DFT results

Calculations on CoNi3GeSi3 (Pm) with r²SCAN (remark: doubtful: it includes the strain energy of another functional's geometry) yield an energy of mixing from Ni4GeSi3 and Co4GeSi3 in the Pm structure of -10 meV/atom.